Simulation summary

1. monoclinic Sr3Zn2Bi4(001) slab [C2/m]: DFT (r2SCAN) non-dissociative H2 adsorption energy with the r2SCAN functional -0.08 eV
2. Ca2AsI [R-3m], (0001) surface: DFT (r2SCAN) non-dissociative H2 adsorption energy with the r2SCAN functional -0.11 eV
3. monoclinic Ga8O5(BO4)(BO3)3(010) slab [Cm]: DFT (r2SCAN) non-dissociative H2 adsorption energy with the r2SCAN functional -0.22 eV
4. BaMg6Ga2 [P4/mmm], (112) surface: DFT (r2SCAN) non-dissociative H2 adsorption energy with the r2SCAN functional -0.07 eV
5. PdSO3 [P21/m], (010) surface: DFT (r2SCAN) non-dissociative H2 adsorption energy with the r2SCAN functional -0.85 eV
6. wurtzite ZnS(10-10) slab: DFT (r2SCAN) non-dissociative H2 adsorption energy with the r2SCAN functional -0.07 eV
7. cubic MgCd7Te8(110) slab [F-43m]: DFT (r2SCAN) non-dissociative H2 adsorption energy with the r2SCAN functional -0.09 eV
8. YMg2Ga4 [C2/c], (110) surface: DFT (r2SCAN) non-dissociative H2 adsorption energy with the r2SCAN functional -0.20 eV
9. orthorhombic Sc2CoSn6(010) slab [Cmmm]: DFT (r2SCAN) non-dissociative H2 adsorption energy with the r2SCAN functional -0.23 eV
10. NaCl-type ScS(100) slab: DFT (r2SCAN) non-dissociative H2 adsorption energy with the r2SCAN functional -0.12 eV
11. monoclinic MgSc5N6(10-1) slab [C2/m]: DFT (r2SCAN) non-dissociative H2 adsorption energy with the r2SCAN functional -0.07 eV
12. orthorhombic Rb2CrO4(001) slab [Pnma]: DFT (r2SCAN) non-dissociative H2 adsorption energy with the r2SCAN functional -0.06 eV
13. monoclinic Sc6SbS5(10-1) slab [C2/m]: DFT (r2SCAN) non-dissociative H2 adsorption energy with the r2SCAN functional -0.15 eV
14. hexagonal SmAuGe(10-12) slab [P6_3mc]: DFT (r2SCAN) non-dissociative H2 adsorption energy with the r2SCAN functional -0.23 eV
15. orthorhombic AlIrO4(010) slab [Cmmm]: DFT (r2SCAN) non-dissociative H2 adsorption energy with the r2SCAN functional -0.12 eV
16. cubic Y3InN(100) slab [Pm-3m]: DFT (r2SCAN) non-dissociative H2 adsorption energy with the r2SCAN functional -0.29 eV
17. tetragonal Y2BiO2(001) slab [I4/mmm]: DFT (r2SCAN) non-dissociative H2 adsorption energy with the r2SCAN functional -0.23 eV
18. Cu3Mo2O9 [P-1], (121) surface: DFT (r2SCAN) non-dissociative H2 adsorption energy with the r2SCAN functional -0.10 eV
19. tetragonal MgBeSn2P4(100) slab [I-4]: DFT (r2SCAN) non-dissociative H2 adsorption energy with the r2SCAN functional -0.10 eV
20. tetragonal TaNb2W2(110) slab [I4/mmm]: DFT (r2SCAN) non-dissociative H2 adsorption energy with the r2SCAN functional -0.22 eV
21. orthorhombic Sr3Ru2O7(100) slab [Cmc2_1]: DFT (r2SCAN) non-dissociative H2 adsorption energy with the r2SCAN functional -0.10 eV
22. orthorhombic YAlO3(010) slab [Pnma]: DFT (r2SCAN) non-dissociative H2 adsorption energy with the r2SCAN functional -0.26 eV
23. cubic Zn8Se7S(110) slab [F-43m]: DFT (r2SCAN) non-dissociative H2 adsorption energy with the r2SCAN functional -0.06 eV
24. rhombohedral ZnSn(BO3)2(0001) slab [R-3]: DFT (r2SCAN) non-dissociative H2 adsorption energy with the r2SCAN functional -0.18 eV